Q: What does PBE give for TiSiO4 (space group Cmmm) (-0.5% biaxial strain in the (001) plane)?
A: The longest Ti bond length in the first coordination shell is 2.007 Å and the strain perpendicular to the (001) plane is 0.291 %.

Q: What does r2SCAN give for ordered Hf0.4Zr0.2Ti0.4N (space group Imm2) (+0.8% biaxial strain in the (100) plane)?
A: The longest Ti bond length in the first coordination shell is 2.238 Å and the strain perpendicular to the (100) plane is -0.490 %.

Q: What does PBE give for BaTiO3 (space group Amm2) (-2.4% biaxial strain in the (100) plane)?
A: The longest Ti bond length in the first coordination shell is 2.028 Å and the strain perpendicular to the (100) plane is 1.693 %.

Task: estimate the r2SCAN result for La2TiO5 (space group Pnma) (+2.4% uniaxial strain along [100]).
Answer: longest Ti bond length in the first coordination shell 2.022 Å and mean transverse strain ε_trans -0.783 %

Q: What does PBEsol give for Ti2NbVO8 (space group Cm) (+1% biaxial strain in the (001) plane)?
A: The longest Ti bond length in the first coordination shell is 2.167 Å and the strain perpendicular to the (001) plane is -0.720 %.

Task: estimate the PBEsol result for Ti3VO8 (space group Cmmm) (+2.4% biaxial strain in the (100) plane).
Answer: longest Ti bond length in the first coordination shell 2.042 Å and strain perpendicular to the (100) plane -0.870 %

Task: estimate the PBE result for TiV2NbO8 (space group Cmm2) (+3% shear strain between [001] and [100]) (remark: doubtful).
Answer: longest Ti bond length in the first coordination shell 2.084 Å

Task: estimate the r2SCAN result for NbTi3Si2Ge2 (space group Pmmm) (+1% uniaxial strain along [001]).
Answer: longest Ti bond length in the first coordination shell 2.984 Å and mean transverse strain ε_trans -0.410 %

Task: estimate the PBE result for C49 TiSi2 (space group Cmcm) (-2% uniaxial strain along [010]).
Answer: longest Ti bond length in the first coordination shell 2.796 Å and mean transverse strain ε_trans 0.333 %

Q: What does PBE give for ordered Ba0.5Sr0.5Hf0.5Ti0.5O3 (space group Pmmm) (-0.75% uniaxial strain along [001])?
A: The longest Ti bond length in the first coordination shell is 2.058 Å and the mean transverse strain ε_trans is 0.186 %.

Q: What does PBEsol give for ZrTiNbN3 (space group Imm2) (-1.6% biaxial strain in the (001) plane)?
A: The longest Ti bond length in the first coordination shell is 2.171 Å and the strain perpendicular to the (001) plane is 1.282 %.

Q: What does r2SCAN give for ordered Zr0.5Ti0.5Si (space group Pmn21) (-3% uniaxial strain along [010])?
A: The longest Ti bond length in the first coordination shell is 2.759 Å and the mean transverse strain ε_trans is 0.832 %.

Task: estimate the r2SCAN result for ZrTaTi6Si8 (space group Pmm2) (at 4 GPa).
Answer: longest Ti bond length in the first coordination shell 3.009 Å and volumetric change -2.891 %

Q: What does r2SCAN give for Hf2TiMoC4 (space group C2/m) (-1.5% uniaxial strain along [010])?
A: The longest Ti bond length in the first coordination shell is 2.214 Å and the mean transverse strain ε_trans is 0.320 %.

Task: estimate the r2SCAN result for ZrTiN2 (space group C2/m) (-1.5% uniaxial strain along [001]).
Answer: longest Ti bond length in the first coordination shell 2.233 Å and mean transverse strain ε_trans 0.406 %

Task: estimate the PBEsol result for CrTi2HfN4 (space group Pmmm) (+2% biaxial strain in the (001) plane).
Answer: longest Ti bond length in the first coordination shell 2.191 Å and strain perpendicular to the (001) plane -1.188 %

Task: estimate the PBEsol result for ZrTi3O8 (space group Cm) (-1.5% biaxial strain in the (010) plane).
Answer: longest Ti bond length in the first coordination shell 2.093 Å and strain perpendicular to the (010) plane 1.260 %

Q: What does PBEsol give for BaCa2Ti3O9 (space group Cmmm)?
A: The longest Ti bond length in the first coordination shell is 1.963 Å.

Task: estimate the r2SCAN result for Hf4Ti3N7 (space group C2/m) (+2% uniaxial strain along [010]).
Answer: longest Ti bond length in the first coordination shell 2.273 Å and mean transverse strain ε_trans -0.510 %

Task: estimate the PBE result for Ti2NbN3 (space group Immm) (+1.5% uniaxial strain along [100]).
Answer: longest Ti bond length in the first coordination shell 2.157 Å and mean transverse strain ε_trans -0.419 %

Q: What does LDA give for TiIr3O8 (space group P2/m) (+3% uniaxial strain along [001])?
A: The longest Ti bond length in the first coordination shell is 1.971 Å and the mean transverse strain ε_trans is -1.347 %.

Task: estimate the PBEsol result for TiVO4 (space group Cmmm) (+1% biaxial strain in the (010) plane).
Answer: longest Ti bond length in the first coordination shell 1.992 Å and strain perpendicular to the (010) plane -0.373 %

Task: estimate the PBEsol result for ordered Hf0.25Zr0.25Ti0.5O2 (space group C222) (+1.5% biaxial strain in the (001) plane).
Answer: longest Ti bond length in the first coordination shell 1.981 Å and strain perpendicular to the (001) plane -1.795 %

Q: What does PBE give for Ti3W4 (space group Fmmm) (+0.8% uniaxial strain along [001])?
A: The longest Ti bond length in the first coordination shell is 3.385 Å and the mean transverse strain ε_trans is -0.251 %.

Q: What does PBEsol give for TiIrSi2 (space group P21/m) (+1.5% uniaxial strain along [001])?
A: The longest Ti bond length in the first coordination shell is 2.657 Å and the mean transverse strain ε_trans is -0.510 %.

Task: estimate the r2SCAN result for ordered Hf0.5Ti1.5N (space group Pmn21) (-2.4% biaxial strain in the (001) plane).
Answer: longest Ti bond length in the first coordination shell 2.117 Å and strain perpendicular to the (001) plane 2.631 %

Task: estimate the PBE result for ordered Hf0.5Zr0.25Ti0.25O2 (space group Pmm2) (at 15 GPa).
Answer: longest Ti bond length in the first coordination shell 1.981 Å and volumetric change -7.178 %

Task: estimate the PBEsol result for Ba3Ti2O7 (space group Fmm2) (+1% biaxial strain in the (001) plane).
Answer: longest Ti bond length in the first coordination shell 2.096 Å and strain perpendicular to the (001) plane -0.440 %

Q: What does r2SCAN give for orthorhombic La2Ti2O7 (space group Cmc21) (+1% biaxial strain in the (001) plane)?
A: The longest Ti bond length in the first coordination shell is 2.221 Å.

Q: What does r2SCAN give for TiNbGe2 (space group Cmmm)?
A: The longest Ti bond length in the first coordination shell is 2.594 Å.

Task: estimate the PBE result for Ti3W9Al4 (space group C2) (+0.8% biaxial strain in the (001) plane).
Answer: longest Ti bond length in the first coordination shell 3.175 Å and strain perpendicular to the (001) plane -0.425 %

Task: estimate the PBE result for TiTa (space group Cmmm) (+1% biaxial strain in the (010) plane).
Answer: longest Ti bond length in the first coordination shell 2.869 Å and strain perpendicular to the (010) plane -1.110 %